DFT results

Formula  Case  Functional  Remark  Result
amorphous gallium zinc oxide with an atomic Ga:Zn ratio of 2:1  O atom (of a hydroxyl; neighbours Ga at 1.88 Å (which has 5 O), Zn at 2.01 Å (3 O); H at 0.969 Å; 0.97 Å from the defect) at interstitial H (charge -1; as a hydroxyl; nearest metals Ga at 2.4 Å, Zn at 2.5 Å, Zn at 3.1 Å, Ga at 3.1 Å and Zn at 3.2 Å)  r2SCAN ΔSCF  a learned potential made the glass; it may ionize in a larger cell; metals trap two of the electrons; without the cell's charged background, about 0.2 eV higher per unit of positive charge  O 1s core-level binding energy shift relative to the O average in the defect-free film 0.60 eV
HfO<sub>2</sub>/SiO<sub>2</sub> on Si<sub>0.75</sub>Ge<sub>0.25</sub>(001) pseudomorphically strained to Si  O atom (bonded to 2 Si at 1.61 to 1.64 Å with an angle of 132°; 4.2 Å from the defect's centre; 0.8 Å into the amorphous SiO2 from the Si0.75Ge0.25/SiO2 interface at the channel's upper face) at a Si vacancy with added 2 H (charge -1; spin moment 1 μB; 2.5 Å into the Si0.75Ge0.25 from the Si0.75Ge0.25/SiO2 interface at the channel's upper face) in a stack  HSE06 ΔSCF  atoms' shifts narrowly missed their lab check; one small model of the interface; the alloy is an ordered stand-in; the mean of any spin-split line  O 1s core-level shift (CLS) referenced to the same atom in the defect-free cell -0.13 eV
Ru(0001) slab with H adatoms in threefold fcc sites at full monolayer coverage  O atom (in a molecule with no bond to the surface; bonded to C and Hf; O-C 1.39 Å, O-Hf 1.93 Å; one of 3 alike) of intact adsorbed Hf(OMe)4, adsorbed at a surface density of 0.99 × 10¹⁴ per cm²  PBEsol ΔSCF on r2SCAN+rVV10 geometries  not checked against measurements; the hole is probably overscreened in this small cell  core-level O 1s binding-energy shift (relative to O bonded to C and Hf in gaseous Hf(OMe)4, after adding the adsorbate-free surface's work function) -0.86 eV
non-crystalline In–Ga–Zn oxide with [In]:[Ga]:[Zn] = 2:3:1  O atom (of a hydroxyl; neighbours Ga at 1.91 Å (which has 4 O), In at 2.29 Å (6 O), In at 2.52 Å (4 O); H at 0.997 Å; 1.0 Å from the defect) at interstitial H (charge -1; as a hydroxyl; nearest metals Ga at 2.3 Å, Ga at 2.3 Å, Ga at 2.7 Å, In at 2.8 Å and In at 2.9 Å)  LAK ΔSCF on r2SCAN geometries  a learned potential made the glass; metals trap two of the electrons, and in HSE06 such forms are almost never as stable as charge +1; without the cell's charged background, about 0.2 eV higher per unit of positive charge  O 1s core-level binding energy shift relative to the O average in the defect-free film 1.92 eV
clean (110)-oriented In<sub>0.5</sub>Ga<sub>0.5</sub>As surface  O atom (bonded to C, and to Ga of the surface) of intact adsorbed HCOOH, adsorbed at a surface density of 0.69 × 10¹⁴ per cm²  PBEsol ΔSCF on r2SCAN+rVV10 geometries  not checked against measurements; the alloy is an ordered stand-in; less sure, as electrons probably drifted into a level that the hole pulls down  O 1s binding energy shift relative to O bonded to C in gas-phase HCOOH -1.19 eV
amorphous gallium zinc oxide with an atomic Ga:Zn ratio of 1:2  O atom (neighbours Ga at 1.83 Å (which has 4 O), Zn at 1.95 Å (4 O), Zn at 1.96 Å (4 O), Zn at 2.38 Å (4 O); 2.55 Å from the defect) at interstitial H (charge -1; as H on metal; nearest metals Zn at 1.7 Å, Zn at 1.8 Å, Zn at 1.9 Å, Zn at 2.6 Å and Zn at 3.3 Å)  LAK ΔSCF on r2SCAN geometries  not checked against measurements; a learned potential made the glass; usually not the lowest form at this charge; without the cell's charged background, about 0.2 eV higher per unit of positive charge  O 1s core-level binding energy shift relative to the O average in the defect-free film 0.25 eV
TiN(001)/HfO<sub>2</sub>(010)/TiN(001) heterostructure with HfO<sub>2</sub> in the monoclinic phase  O atom (bonded to 1 Al at 1.77 Å, 1 Hf at 1.99 Å and 1 Ti at 2.04 Å; bonded to the added Al; 2.0 Å into the monoclinic HfO2(010) from the electrode's outer plane) at Al on Hf's site (3.3 Å into the monoclinic HfO2(010) from the electrode's outer plane) in a stack  LAK ΔSCF on r2SCAN geometries  atoms' shifts narrowly missed their lab check; one small model of the interface; the stack has a lower, rebuilt form  O 1s core-level shift (CLS) referenced to the same atom in the defect-free cell -0.25 eV
clean (111) surface of copper  O atom (in Cl2MoO; bonded to Mo) of the adsorbed product of the step MoO2Cl2 → MoOCl2* + O*, adsorbed at a surface density of 1.14 × 10¹⁴ per cm²  RPBE ΔSCF on r2SCAN+rVV10 geometries  not checked against measurements; not fully relaxed in its magnetic state; the product may have lower forms  O 1s BE shift (after adding the work function of the surface without adsorbates, reference: O attached to Mo in MoO<sub>2</sub>Cl<sub>2</sub> vapor) -3.21 eV